La5In3 (101) (I4/mcm, #140) (8.3 Å thick) was studied in DFT-HSE06, where its computed energy gap equals 0.00 eV.

A (110) film of Cs2NaTiCl6 (about 11 Å thick, with I for the outermost Cl) was studied in DFT-r2SCAN, where its computed energy gap equals 0.28 eV.

A (001) film of CrPd4 (~8 Å thick, outermost Cr replaced by Mo) was studied in DFT-PBEsol, where its computed energy gap equals 0.00 eV.

Within HSE06@PBE, rock-salt potassium hydride is found to have a computed energy gap of 4.51 eV.

Within DFT-r2SCAN, ZnInAsSe (11-20) (R3m, #160) (16.7 Å thick) is found to have a computed energy gap of 1.21 eV.

La2RuFeSi4 (010) (Amm2, #38) (6.3 Å thick) was studied in PBEsol+DMFT, where its computed energy gap equals 0.00 eV.

Within DFT (LDA), Ir2Rh (001) (Immm, #71) (12.1 Å thick) is found to have a computed energy gap of 0.00 eV.

KAgReBr5Cl (P1, #1) was studied in DFT-PBEsol (remark: doubtful), where its computed energy gap equals 0.56 eV.

Zn4SSePoTe (I-4, #82) was studied in M05-2X, where its computed energy gap equals 3.81 eV.

Within HSE12, ordered Ge0.25Si0.75 (001) (Pmmn, #59) (H-passivated thin film, t = 10.9 Å) is found to have a computed energy gap of 2.06 eV.

Cu3SbTe2Se2 (C2) was studied in DFT-PBEsol, where its computed energy gap equals 0.00 eV.

Within HSEsol, Y4Co3Ga (Pmm2, #25) is found to have a computed energy gap of 0.00 eV.